Calculated properties

The reaction Si3H8(g) + H* → SiH3* + Si2H6(g) (exchange with a surface group; the two bonds swap partners) at a surface Sn atom next to Ge on H-covered Ge(001)-2×1 (2.56 nm² cell) was studied in transition-state theory on RPBE//r2SCAN+rVV10 (remark: not checked against measurements), where its log10 of the reaction rate per free site in s⁻¹ from the gas at 1 Torr and 300 °C equals -19.4, its log10 of the reaction rate per free site in s⁻¹ from the gas at 1 Torr and 400 °C equals -16.3 and its log10 of the reaction rate per free site in s⁻¹ from the gas at 1 Torr and 500 °C equals -14.0.
Within transition-state theory on rev-vdW-DF2//r2SCAN+rVV10, the reaction GaCH3(g) + H* → GaH(CH3)* (insertion in a surface bond) at a surface N atom on H-covered InN(000-1) (H on three top atoms in four, 1.30 nm² cell) (remark: not checked against measurements) is found to have a log10 of the reaction rate per free site in s⁻¹ from the gas at 1 Torr and 400 °C of 3.8, a log10 of the reaction rate per free site in s⁻¹ from the gas at 1 Torr and 550 °C of 3.6, a log10 of the reaction rate per free site in s⁻¹ from the gas at 1 Torr and 700 °C of 3.5, a log10 k (s⁻¹) for barrier crossing from the adsorbed state, 400 °C of 5.0, a log10 k (s⁻¹) for barrier crossing from the adsorbed state, 550 °C of 6.5 and a log10 k (s⁻¹) for barrier crossing from the adsorbed state, 700 °C of 7.6.